With DFT-r2SCAN, we obtain for the (010) surface plane of germanium disulphide (GeS₂) (space group Fdd2) (20.7 Å film) a specific surface energy of 0.30 J m-2.
Calculations on indium nickel germanide (InNiGe) (space group F4̄3m) with PET-OMat-S (machine-learned potential) yield a frequency of the lowest Γ-point optical mode (negative values denote imaginary frequencies) of 140.6 1/cm.
Calculations on a slab cut parallel to the (100) plane of intermetallic MoCo₂Pt (about 7 Å thick, with Rh for the outermost Co) with DFT-r2SCAN yield a D(E) averaged from about 0.2 eV below to about 0.2 eV above E_F of 0.869 states/eV per atom, a spin polarisation near the Fermi level of -21.54 % and a largest local spin magnetic moment μ_spin of 1.781 μ_B.
Calculations on a neutral Cu vacancy (site 1 of 2) in Cu3AlTe4 (space group I-42m) (32-atom cell) with DFT (LDA) yield a D(E) averaged from about 0.4 eV below to about 0.4 eV above E_F of 0.604 states/eV per atom.
Calculations on a two-dimensional (2D) nanosheet of hafnium zirconium titanium selenide (HfZrTi₂Se₈) (space group C2/m) (1 layer) with r2SCAN+rVV10 yield an energy of cleavage of 0.33 J m-2.
With DFT-PBEsol, we obtain for intermetallic TiTa₂W₈ (space group C2/m) (remark: without LO-TO splitting) a highest phonon wavenumber at q = 0 (without LO–TO splitting) of 298 1/cm.
With DFT-r2SCAN, we obtain for Ti_Ta in intermetallic TaNi₅ (space group Cmmm) (1 in 6) a substitution energy of -0.39 eV.
With DFT-HSE06, we obtain for a two-dimensional (2D) nanosheet of TiSbSe₄ a D(E) averaged from about 0.4 eV below to about 0.4 eV above E_F of 0.262 states/eV per atom.
Calculations on Ta2NbSe12I (space group P-421c) with DFT-r2SCAN (remark: doubtful: the cells may differ in a second way, such as a distortion that only some of them made, so their differences needn't come from the stated change) yield a computed bandgap energy of 0.63 eV.
With DFT-PBEsol, we obtain for the (100) surface plane of tantalum vanadium carbide (Ta₃V₂C₅) (space group C2/m) (4.4 Å film) a computed bandgap energy of 0.00 eV.
Calculations on YLuW2N6 (space group C2/c) with SevenNet-l3i5 (machine-learned potential) yield an E_form of -1.05 eV atom⁻¹.
Calculations on La₃Y₅Bi₄As₂Te₂ (space group Cm) with DFT-HSE06 yield an E_form of -1.46 eV atom⁻¹.
Calculations on Nb substituting for Ta (site 2 of 2) in TaIr (space group Pmma) (16.7% Nb) with DFT-PBEsol yield a D(E) averaged from about 0.4 eV below to about 0.4 eV above E_F of 0.776 states/eV per atom.
With DFT-r2SCAN, we obtain for V_Ti[0] (site 1 of 5) in intermetallic Ti₁₂PtIn₃ (space group P4/mmm) (32-atom cell) a D(E) averaged from about 0.4 eV below to about 0.4 eV above E_F of 1.241 states/eV per atom.
Calculations on intermetallic Rh₂Ni₃ (space group Immm) with HSE12s yield a net spin moment of 1.01 Bohr magnetons per atom.
With DFT-r2SCAN, we obtain for ytterbium copper antimonide (YbCuSb) (space group P6₃/mmc) a length of lattice vector a of 4.425 angstrom and a c-axis length of 7.894 angstrom.